First-principles data

Compound, Symmetry, Functional, Result
Cs4Sm3TmSe8, R-3m, r²SCAN+rVV10, mean electron effective mass 0.51 m_e
cupromolybdite (Cu3Mo2O9), -, r²SCAN+U, computed band gap 2.1 eV